Task: estimate the r2SCAN result for the CaGa$_2$ (11$\bar{2}$0) surface (P6$_3$/mmc) (9.0-Å-thick slab) (remark: doubtful: it includes the strain energy of another functional's geometry).
Answer: E$_{surf}$ 1.17 J/m2

Q: What does PW91 give for the FeB-type TiSi (010) surface (7.3-Å-thick slab) (remark: doubtful: it includes the strain energy of another functional's geometry)?
A: The E$_{surf}$ is 1.94 J/m2.

Task: estimate the CHGNet 0.3.0 (machine-learned potential) result for the wurtzite ZnS (11$\bar{2}$0) surface (P6$_3$mc) (3.8-Å-thick slab).
Answer: E$_{surf}$ 0.33 J/m2

Q: What does PBEsol give for the MnCoPtNi (110) surface (Pmm2) (6.4-Å-thick slab)?
A: The E$_{surf}$ is 2.08 J/m2.